DFT results

r²SCAN predicts that B6O3N4 in P63/m has a density of 2.26 g/cm³, an energy above competing phases of 34 meV/atom and a cohesive energy of 6.78 eV/atom.
r²SCAN predicts that HfMn2Al5 in I4/mmm has a density of 5.79 g/cm³, an energy above competing phases of -7 meV/atom, a cohesive energy of 4.24 eV/atom and a states at Fermi level of 0.33 per eV per atom.
r2SCAN+rVV10 gives Al2BeN4Si in No. 121 a density of 3.26 g/cm³, an energy above competing phases of 50 meV/atom and a cohesive energy of 5.94 eV/atom.
r2SCAN+rVV10 gives B2O4Ra in No. 148 a density of 4.96 g/cm³, an energy above competing phases of 26 meV/atom and a cohesive energy of 6.55 eV/atom.
r²SCAN gives B5Hf3Pb in No. 166 a density of 11.64 g/cm³, an energy above competing phases of 42 meV/atom, a cohesive energy of 6.77 eV/atom and a states at Fermi level of 0.22 per eV per atom.
r²SCAN predicts that O3Te in No. 63 has a density of 5.49 g/cm³, an energy above competing phases of 24 meV/atom and a cohesive energy of 3.61 eV/atom. In experiments on O3Te (α), the density is 5.07 g/cm³.
r2SCAN+rVV10 predicts that ordered Hg0.25Cd0.75Se in No. 215 has a density of 6.20 g/cm³, an energy above competing phases of 9 meV/atom and a cohesive energy of 2.53 eV/atom.
r2SCAN+rVV10 gives Pb2S4Ti in No. 55 a density of 5.88 g/cm³, an energy above competing phases of 54 meV/atom and a cohesive energy of 4.33 eV/atom.
r²SCAN predicts that Ag5GaPt3 in No. 164 has a density of 13.03 g/cm³, an energy above competing phases of 19 meV/atom, a cohesive energy of 4.00 eV/atom and a states at Fermi level of 0.33 per eV per atom.
r²SCAN predicts that CoNi2 in P-3m1 has a density of 9.24 g/cm³, an energy above competing phases of 19 meV/atom, a cohesive energy of 4.65 eV/atom and a states at Fermi level of 0.97 per eV per atom.
r²SCAN gives Bi3Sr5 in No. 193 a density of 5.72 g/cm³, a cohesive energy of 3.06 eV/atom and a states at Fermi level of 0.059 per eV per atom. When it is measured, the density is 5.77 g/cm³ (Mn5Si3 type, X-ray diffraction).
r²SCAN gives TlGa3Mo3O11 in P63mc a density of 7.23 g/cm³, an energy above competing phases of 4 meV/atom and a cohesive energy of 5.26 eV/atom.
r²SCAN predicts that RhTi3V4S14 in P3 has a density of 3.78 g/cm³, an energy above competing phases of 37 meV/atom and a cohesive energy of 4.83 eV/atom.
r²SCAN predicts that CsNb16O32Sr6 in No. 25 has a density of 5.55 g/cm³, an energy above competing phases of 35 meV/atom, a cohesive energy of 6.55 eV/atom and a states at Fermi level of 0.11 per eV per atom.
r2SCAN+U gives MgO6V2 in No. 60 a density of 3.08 g/cm³ and an energy above competing phases of 8 meV/atom.
r²SCAN gives BeGa4Ir6Zn in No. 99 a density of 15.71 g/cm³, an energy above competing phases of 16 meV/atom, a cohesive energy of 5.41 eV/atom and a states at Fermi level of 0.16 per eV per atom.
r²SCAN predicts that Ni5Ga2SiB2 in P4/mbm has a density of 7.80 g/cm³, a cohesive energy of 4.81 eV/atom and a states at Fermi level of 0.339 per eV per atom.
r²SCAN gives Al2OSi in No. 166 a density of 2.20 g/cm³, an energy above competing phases of 435 meV/atom, a cohesive energy of 4.62 eV/atom and a states at Fermi level of 0.07 per eV per atom.
r2SCAN+rVV10 predicts that CdGeMgTe4 in No. 82 has a density of 5.21 g/cm³, an energy above competing phases of 39 meV/atom and a cohesive energy of 2.89 eV/atom.
r2SCAN+rVV10 gives Sc2Te3 in No. 71 a density of 5.24 g/cm³ and a cohesive energy of 4.59 eV/atom. As measured, Sc2Te3 (phase not stated) has a density of 5.29 g/cm³ and a cohesive energy of 4.38 eV per atom (heats of formation).
r2SCAN+rVV10 gives Br6HfHg2 in No. 2 a density of 6.45 g/cm³, an energy above competing phases of 28 meV/atom and a cohesive energy of 2.96 eV/atom.
r²SCAN predicts that NaMg2Zr2N in P-3m1 has a density of 3.53 g/cm³, an energy above competing phases of 59 meV/atom, a cohesive energy of 4.08 eV/atom and a states at Fermi level of 0.29 per eV per atom.
r²SCAN predicts that Ge3MnV2Zr3 in No. 59 has a density of 6.96 g/cm³, an energy above competing phases of 10 meV/atom, a cohesive energy of 5.32 eV/atom and a states at Fermi level of 0.38 per eV per atom.
r²SCAN predicts that N3Na2Re in No. 36 has a density of 4.76 g/cm³, an energy above competing phases of 26 meV/atom and a cohesive energy of 4.42 eV/atom.